compound; system; method; remark; vertical level above valence band of InP (charge +1 to 0) [eV]; relaxation energy after the vertical transition (charge +1 to 0) [eV]; vertical level above valence band of InP (charge 0 to +1) [eV]; relaxation energy after the vertical transition (charge 0 to +1) [eV]; mass-weighted displacement ΔQ between the charge states (+1/0) [amu^½ Å]
indium on the phosphorus site near the Al2O3/indium-terminated InP(001) interface; 7.8 Å into the InP from interface 2, the lower cation-terminated (001) face of InP against Al2O3, at a site bonded to 4 In; HSE06; "one site in one model; this method missed its lab check"; 0.89; 0.30; 0.31; 0.28; 3.7